Computed values

With transition-state theory on rev-vdW-DF2//r2SCAN+rVV10, we obtain for the reaction [C4H9S]* + Hf(OiPr)4 → OiPr* + [C4H9S]Hf(OiPr)3 (Hf(OiPr)4 = tetraisopropoxohafnium) at a full inhibitor layer of butanethiol (bound by BuSH → C4H9S* + ½ H2; 6.1 per nm²), less one molecule per cell, on bare Cu(111) (1.48 nm² cell, gas at 10 Pa) (remark: not checked against measurements; a higher saddle may lie on the way; a surface atom is drawn up, over an unknown barrier; an inhibitor lifts off the surface, over an unknown barrier; from a constrained structure, not a true saddle; the separated products may be too high; the true top may be higher; with estimated vibrations) a lg(r_net / s⁻¹) per site, competing pathways excluded, T = 150 °C of -28.1, a lg(r_net / s⁻¹) per site, competing pathways excluded, T = 250 °C of -23.5 and a lg(r_net / s⁻¹) per site, competing pathways excluded, T = 350 °C of -20.2.

With transition-state theory on HSE06-D3(BJ)//r2SCAN+rVV10, we obtain for the reaction HfCl4 → HfCl3* + Cl* on amorphous HfO₂ bearing 6.7 fluorine atoms per square nanometer (1.19 nm² supercell, gas pressure 10 Pa) (remark: r2SCAN+rVV10 missed its lab check on sticking probabilities; a lower path may exist; an unconfirmed saddle; includes a rearrangement of the surface; one patch of a glass that a learned potential made; the product can fall back, so it assumes a further step that takes 1 s; the saddle may be that of another motion; the slab has a lower form; with estimated vibrations) a lg(r_net / s⁻¹) per site, competing pathways excluded, T = 150 °C of -0.1, a lg(r_net / s⁻¹) per site, competing pathways excluded, T = 250 °C of -0.1, a lg(r_net / s⁻¹) per site, competing pathways excluded, T = 350 °C of -0.1 and a lg(r_net / s⁻¹) per site, competing pathways excluded, T = 450 °C of -0.3.

With transition-state theory on rev-vdW-DF2//r2SCAN+rVV10, we obtain for the reaction [C4H9S]* + MoO2Cl2 → Cl* + [C4H9S]MoO2Cl* at a full inhibitor layer of butanethiol (bound by BuSH → C4H9S* + ½ H2; 5.9 per nm²), less one molecule per cell, on clean (110) surface of molybdenum (1.54 nm² supercell, gas pressure 10 Pa) (remark: not checked against measurements; from a constrained structure, not a true saddle; the adsorbed precursor is ionized, so this holds only at about one per cell; the top may be a constrained point on the way into the layer; the top of the way in, as none of the reaction's own was located; with estimated vibrations) a lg(r_net / s⁻¹) per site, competing pathways excluded, T = 250 °C of -2.3, a lg(r_net / s⁻¹) per site, competing pathways excluded, T = 400 °C of -1.9 and a lg(r_net / s⁻¹) per site, competing pathways excluded, T = 550 °C of -1.6.

With transition-state theory on optB88-vdW//r2SCAN+rVV10, we obtain for the reaction AlH3(NMe3) → AlH2(NMe3)* + H* (AlH3(NMe3) = trihydrido(trimethylamine)aluminium) at a full inhibitor layer of butanethiol (bound by BuSH → C4H9S* + ½ H2; 5.7 per nm²), less one molecule per cell, on clean (0001) surface of ruthenium (1.57 nm² supercell, gas pressure 10 Pa) (remark: not checked against measurements; from a constrained structure, not a true saddle; other bonds change too; the top may be a constrained point on the way into the layer; with estimated vibrations) a lg(r_net / s⁻¹) per site, competing pathways excluded, T = 150 °C of 2.0, a lg(r_net / s⁻¹) per site, competing pathways excluded, T = 250 °C of 1.5 and a lg(r_net / s⁻¹) per site, competing pathways excluded, T = 350 °C of 1.3.

With transition-state theory on rev-vdW-DF2//r2SCAN+rVV10, we obtain for the reaction HfCp(NMe2)3 → C11H22HfN3* + H* (by C-H scission; HfCp(NMe2)3 = (cyclopentadienyl)tris(dimethylamido)hafnium) at a full inhibitor layer of 1-octanethiol (bound by OctSH → C8H17S* + ½ H2; 6.1 per nm²), less one molecule per cell, on clean (110) surface of tungsten (1.48 nm² supercell, gas pressure 10 Pa) (remark: not checked against measurements; from a constrained structure, not a true saddle; the final products' energy is unknown; with estimated vibrations) a lg(r_net / s⁻¹) per site, competing pathways excluded, T = 150 °C of -62.7, a lg(r_net / s⁻¹) per site, competing pathways excluded, T = 250 °C of -52.1 and a lg(r_net / s⁻¹) per site, competing pathways excluded, T = 350 °C of -44.8.

Calculations on the reaction [C4H9S]* + Y(MeCp)3 → MeCp* + [C4H9S]Y(MeCp)2 (Y(MeCp)3 = tris(methylcyclopentadienyl)yttrium) at a full inhibitor layer of butanethiol (bound by BuSH → C4H9S* + ½ H2; 5.6 per nm²) on clean TiN(100) (1.78 nm² supercell, gas pressure 10 Pa) with transition-state theory on r2SCAN+rVV10 (remark: not checked against measurements; an inhibitor lifts off the surface, over an unknown barrier; from a constrained structure, not a true saddle; its electronic state is in doubt; the final products' energy is unknown; the reference layer relaxed to a lower form; with estimated vibrations) yield a lg(r_net / s⁻¹) per site, competing pathways excluded, T = 150 °C of -53.1, a lg(r_net / s⁻¹) per site, competing pathways excluded, T = 250 °C of -43.1 and a lg(r_net / s⁻¹) per site, competing pathways excluded, T = 350 °C of -36.3.

Calculations on the reaction O-[C3H9Si]* + Si(OH)(OtBu)3 → O-Si(OtBu)3* + [C3H9Si]OH (Si(OH)(OtBu)3 = tris(tert-butoxy)(hydroxy)silane) at a full inhibitor layer of (dimethylamino)trimethylsilane (bound by SiMe3(NMe2) + H* → SiC3H9* + C2H7N; 0.7 per nm²) on methylated amorphous SiO₂ as a model for SiOCH, with 2.8 Si–CH₃ nm⁻² and 1.4 OH nm⁻² (1.45 nm² supercell, gas pressure 10 Pa) with transition-state theory on optB88-vdW//r2SCAN+rVV10 (remark: not checked against measurements; a higher saddle may lie on the way; from a constrained structure, not a true saddle; one patch of a glass that a learned potential made; the slab may have a lower form; with estimated vibrations) yield a lg(r_net / s⁻¹) per site, competing pathways excluded, T = 150 °C of -28.7, a lg(r_net / s⁻¹) per site, competing pathways excluded, T = 250 °C of -23.9 and a lg(r_net / s⁻¹) per site, competing pathways excluded, T = 350 °C of -20.7.